Within PBEsol ΔSCF on r2SCAN+rVV10 geometries, a C atom (in C6H19GaHfN3O2; bonded to 3 H and N; one of 6 alike) of the adsorbed product of the step Ga-O-H* + Hf(NMe2)4 → Ga-O-Hf(NMe2)3* + HNMe2 (earlier: GaMe3 binds at O-H and loses Me as CH4, then H2O replaces the grafted group's Me with OH, releasing CH4 (twice)) on (101) surface of α-cristobalite SiO2 with a single-silanol density of 4.9 nm⁻² (coverage 0.61 per nm²) (remark: not checked against measurements; the product may have lower forms) is found to have a C 1s binding energy minus that of C bonded to 3 H and one N in Hf(NMe2)4 gas of 0.18 eV.